Calculated properties

Within rev-vdW-DF2, the band of the antisymmetric Si-H stretch of SiH3 bonded to Ge (2 modes per cell) at the reacting site after the step Si2H6(g) → SiH3* + SiH3* (at two bonded surface atoms (bare Ge and bare Ge)) on otherwise H-terminated Si(110) (computational cell 1.3 nm² in area) (remark: the product may have lower forms) is found to have a harmonic vibrational frequency (intensity-weighted average) of 2136 cm^-1.

A C atom (in CH3; bonded to 3 H, and to Al and 2 Ni of the surface) of reacted GaMe3 (split into C2H6Ga (on Ni) and CH3 (on Al and Ni)) on pristine NiAl(110) (coverage 1.08 × 10¹⁴ cm⁻²) was studied in RPBE ΔSCF on r2SCAN+rVV10 geometries (remark: not checked against measurements; other products may be lower), where its ΔBE(C 1s) vs. C bonded to 3 H and Ga in GaMe3(g) (adsorbate-free surface work function added) equals -0.83 eV.

An O atom (bonded to 2 Si at 1.59 to 1.61 Å with an angle of 153°; 4.7 Å into the amorphous SiO2 from the interface at the Si face (0001) of 4H-SiC) in a stack of SiO2 on the (0001) and (000-1) surfaces of 4H-SiC was studied in HSE06 ΔSCF (remark: atoms' shifts narrowly missed their lab check; one small model of the interface), where its ΔE_B(O 1s) referenced to the average line position inside the a-SiO2 layer equals -0.27 eV.

Tetrakis(dimethylamido)hafnium adsorbed on a full inhibitor layer of benzenethiol (bound by PhSH → C6H5S* + ½ H2; 5.4 per nm²) on clean copper (111) surface (surface cell area 1.48 nm², p = 10 Pa) was studied in transition-state theory on rev-vdW-DF2//r2SCAN+rVV10 (remark: not checked against measurements; with estimated vibrations), where its log10(θ) at adsorption-desorption equilibrium for the intact molecule, 250 °C, reactions ignored equals -10.3.

the reaction SiCl4* → SiCl3* + Cl* on Si-terminated NbSi2(10-12) was studied in RPBE//rev-vdW-DF2, where its E_a,app (from the gas-phase reactant) equals 0.98 eV.

Within scalar-relativistic r2SCAN, the Pd + Bi system (two neutral atoms in free space) (lowest state found, V(r)/(Z_1Z_2e²/4πε_0r)) (remark: not checked against measurements; lacks spin-orbit coupling, which matters here) is found to have a screening function χ at an internuclear separation of 2 Å of 4.55e-05, a screening function χ at an internuclear separation of 2.2 Å of -4.19e-05 and a screening function χ at an internuclear separation of 2.4 Å of -7.65e-05.

Within rev-vdW-DF2, the reaction Al(CH3CH(CH2)CH3)(Cp)* → Al(CH3CH(CH2)CH3)* + (Cp)* on Al-terminated Al3Ta(110) is found to have an Al-C bond length in the transition state (breaking bond) of 2.69 Å, a magnitude of the imaginary frequency at the transition state in the rigid-slab approximation of 60 cm^-1, a q_Bader(ads) at the TS of -0.36 e and a change in forward activation energy on including zero-point energy of -0.02 eV.

oxygen interstitial defect in a-In-Ga-O, In/Ga = 3/1 (Fermi energy at the conduction band edge, ½O2 reference, site relaxing to an O–O peroxide dimer in the 0 charge state, with Ga at 1.95 Å and In at 2.22 Å on one end, Ga at 1.93 Å and In at 2.33 Å on the other) was studied in HSE06 (relaxed in HSE06) (remark: a learned potential made the glass; not checked against measurements, and a related check on crystals missed; one site in one model), where its defect formation energy E^f[X^q] for q = 0 equals 1.07 eV, its defect formation energy E^f[X^q] for q = -1 equals 0.98 eV and its defect formation energy E^f[X^q] for q = -2 equals 0.07 eV.

Within rev-vdW-DF2, Zn(C2H5)2* dissociation into Zn(C2H5)* and C2H5* on F-precovered Mo(110) (10.7 F/nm²) (slab area 1.12 × 10⁻¹⁴ cm² per cell) (remark: this method missed its lab check on clean surfaces' barriers; the layer rearranges into a higher form than its reference, and a lower one may exist; an adsorbed state may be short-lived; the layer has a lower arrangement that the search missed; no saddle, as the path falls straight to the products) is found to have a top of the proposed energy profile, referenced to the adsorbed reactant of 0.15 eV.

Within r2SCAN + Kubo-Greenwood on PBEsol geometries, random vacancies on the Ta sublattice of tantalum carbide [#225] (5.8 defects per 100 lattice sites, i.e. 12% of the Ta sublattice, static lattice, directionally averaged) (remark: not checked against measurements; some light atoms bonded to each other) is found to have a ρ_0 of 74.3 uOhm cm and a ρ_res/c (c = defect concentration) of 13 μΩ cm per % of sites.

a 4-atom Pd cluster on bare Ta-terminated θ-TaN(0001) (best structure from the search, no reaction with the substrate) was studied in RPBE (remark: the same calculation in r2SCAN+rVV10 missed its lab check; a larger cell may hold a lower, longer shape), where its energy gain per atom on clustering of isolated adatoms (positive if clustering is favourable) equals -0.04 eV, its detachment energy of one atom to an isolated adatom equals -0.05 eV, its energy released per atom on forming the adsorbed cluster from free gas-phase atoms (positive if exothermic) equals 4.30 eV and its fragmentation energy into adsorbed clusters of 2 and 2 atoms equals 0.04 eV.

LaNi2B2C [I4/mmm] (r2SCAN structure) was studied in LAK + Boltzmann transport with a constant relaxation time (remark: the same calculation in r2SCAN missed its lab check on Hall coefficients for a constant mean free path; a component's sign depends on the scattering that is assumed), where its low-field ordinary Hall constant at 295 K for a field applied along the a direction (positive if hole-like) equals -0.998 ×10⁻¹⁰ m³/C, its weak-field ordinary Hall constant at 295 K for a c-axis field (positive if hole-like) equals -0.417 ×10⁻¹⁰ m³/C and its ordinary Hall coefficient R_0 in the weak-field limit at 295 K, averaged over directions (negative for electron-like carriers) equals -0.804 ×10⁻¹⁰ m³/C.

Within r²SCAN, nitrogen substituting for oxygen in amorphous gallium zinc oxide with Ga:Zn = 1:1 (on a host O site, original nearest neighbours Ga (1.83 Å), Ga (1.88 Å) and Zn (1.99 Å)) (remark: a learned potential made the glass; not checked against measurements, and a related check on crystals missed; one site in one model) is found to have a reaction energy for filling the oxygen vacancy with ½N2 (charge state 0 → -1, Fermi level at the CBM, negative if favorable) of -0.92 eV and a reaction energy for filling the oxygen vacancy with ½N2 (charge state +2 → -1, Fermi level at the CBM, negative if favorable) of -1.77 eV.

Within ωB97M-V//ωB97X-D3(BJ), the gas-phase dissociative electron attachment e⁻ + SbI3 → SbI2 + I⁻ (remark: not checked against measurements) is found to have a thermodynamic threshold (T = 0 K) of -1.00 eV.

the gas-phase dissociative electron attachment e⁻ + RuClBr3 → RuClBr2 + Br⁻ was studied in PBE0-D3(BJ)//ωB97X-D3(BJ) (remark: not checked against measurements), where its thermodynamic threshold (T = 0 K) equals -1.25 eV.

Within r2SCAN+rVV10, the reaction Si-N + NH3 → Si-NH2 + H-N of one molecule with one Si-N bond in vitreous Si4O5N2 (at one 1.76 Å bond picked as typical, with the attacked Si bonded to 3 O and 1 N, and the leaving N to 3 Si at angles of 111° and 119° to the bond, with the molecule beside it, before it reacts) (remark: a learned potential made the glass) is found to have a distance of the departing nitrogen atom from the attacked silicon atom of 1.76 Å, a distance of the molecule's nitrogen atom from the attacked silicon atom of 3.69 Å, a N–H distance (N from the molecule, H the transferred atom) of 1.02 Å and a r(leaving N···transferred H) of 2.77 Å.

Hg on Si's site in α-quartz SiO2 [P3221] (net spin 1 μB at charge +1 and 0 μB at charge 0) was studied in DD-r2SCAN (remark: it has rearranged away from the named sites; the same atoms are lower as another defect; such values missed their lab check), where its spectral width of the emission at T = 0 K (e⁻ capture, initial q = +1) equals 0.60 eV and its emission FWHM at 0 K for hole capture in charge state 0 equals 0.58 eV.

the Ar + Os system (two neutral atoms in free space) (zero of energy at infinitely separated atoms, lowest electronic state obtained) was studied in scalar-relativistic ωB97M-V (remark: not checked against measurements; lacks spin-orbit coupling, which matters here), where its energy relative to the separated atoms at R = 1.6 Å equals 11.50 eV, its energy relative to the separated atoms at R = 1.8 Å equals 5.176 eV, its energy relative to the separated atoms at R = 2 Å equals 2.517 eV, its energy relative to the separated atoms at R = 2.2 Å equals 1.537 eV, its energy relative to the separated atoms at R = 2.4 Å equals 0.875 eV and its energy relative to the separated atoms at R = 2.6 Å equals 0.516 eV.

The reaction Si-O + H2 → Si-H + H-O of one molecule with one Si-O bond in organosilicate glass (SiCOH) with CH3/Si = 1 (Si22C22O33H66 model) (one typical bond, r = 1.63 Å, θ(Si–O–Si) = 148°, nearest neighbors of attacked Si: 3 O and 1 C, of leaving O: 2 Si) was studied in rev-vdW-DF2 on r2SCAN+rVV10 geometries (remark: the same calculation in r2SCAN+rVV10 missed its lab check on reaction energies; the glass is a bond-switching model), where its E(product) − E(empty glass) − E(free molecule) equals 1.27 eV.

tetragonal (P42/nmc) Hf0.5Zr0.5O2 with Al on 3.12% of the cation sites and F on 1.56% of the anion sites (stress-free, one quasi-random Zr16Hf15AlO63F cell) was studied in r2SCAN+rVV10, where its Al effective coordination number equals 4.6, its average length of bonds to Al equals 1.845 Å, its Hf effective coordination number equals 6.5, its average length of bonds to Hf equals 2.131 Å, its Zr effective coordination number equals 6.6 and its average length of bonds to Zr equals 2.151 Å.

Within rev-vdW-DF2, the reaction Rh(chd)* + O* → Rh* + cyclo[CH(O)CH2CH2CHCHCH]* on Rh(111) (chd: 1,3-cyclohexadiene) (remark: this method puts whole depositions too far uphill) is found to have a reaction energy for separately adsorbed reactants and products of 0.60 eV.

An N atom (in C6H16NSi; bonded to 2 C and Si) of reacted SiH3(NiPr2) (split into C6H16NSi (on O) and H (on Hf)) on clean m-HfO2(-111) (coverage 0.76 × 10¹⁴ cm⁻²) was studied in HSE06 ΔSCF on r2SCAN+rVV10 geometries (remark: not checked against measurements; other products may be lower), where its N 1s binding energy shift relative to N bonded to 2 C and Si in gas-phase SiH3(NiPr2) equals -0.01 eV.

Within r2SCAN+rVV10, the reaction SiHCl2* → SiCl2* + H* (decomposition of an adsorbed fragment; the group's H moves to a surface Ge atom that is two bonds from its site, and its Si atom bonds to a surface Ge atom that is three or more bonds from its site) at the two atoms of one dimer (Ge-SiHCl2 and Ge-H) on Ge monolayer on Si(001)-(2×1), bare except at the reaction site (slab model with a 2.36 nm² lateral cell) (remark: this method missed its lab check on barriers; a bare dimer is flat rather than buckled in some state; a lower path may exist; a spin crossing wasn't calculated; its electronic state is in doubt) is found to have an activation barrier of 1.61 eV and a reverse activation energy from an intermediate of 0.46 eV.

Within scalar-relativistic PBE0, an isolated pair of neutral Fe and Bi atoms (lowest electronic state found, relative to the separate atoms) (remark: not checked against measurements) is found to have an energy relative to the separated atoms at R = 0.8 Å of 487.4 eV and an energy relative to the separated atoms at R = 0.9 Å of 304.9 eV.